Calculated properties

r²SCAN+U+rVV10 run on Co2ZnCl6 (space group C2/c, #15) finished: distance to the next valence band of its spin = 0.03 eV
r²SCAN run on Ga2Ta2Hf (space group P4/mbm, #127) finished: permittivity at 633 nm (ε1) = 4.0, permittivity at 633 nm (ε2) = 15
r²SCAN+rVV10 shifted to the HSE06 gap run on half-Heusler BiPdGd finished: direct absorption at 589 nm = 48 per μm, efficiency of an ideal solar cell 0.5 μm thick by direct absorption = 6.6 %
r²SCAN run on Ni3YSi (space group P4mm, #99) finished: width of hyperbolic range = 0.00 eV, mean interband ε2 from 800 to 2500 nm = 45
r²SCAN run on In7Mg5La (space group Imm2, #44) finished: mean Bader charge (La) = 1.36 e, mean Bader charge (Mg) = 1.42 e, mean Bader charge (In) = -1.21 e
r²SCAN+rVV10 run on MnGeON (space group P4/nmm, #129) finished: elastic constant (C11) = 176 GPa, elastic constant (C12) = 134 GPa, elastic constant (C13) = 12.1 GPa, elastic constant (C33) = 36.2 GPa, elastic constant (C44) = 8.7 GPa, elastic constant (C66) = 131 GPa
r²SCAN run on AlAg2Ba (space group R-3m, #166) finished: colour CIELAB (L*) = 85, colour CIELAB (a*) = -5, colour CIELAB (b*) = 23, colour CIELAB (C*) = 23
r²SCAN run on AlCo4S8 (space group F-43m, #216) finished: site moments (Co) = 0.15 μB